Compound, Space group, Theory, Calculated Eg [eV]
TiSi₂O₆, C2/c, HSE06 hybrid DFT, 5.31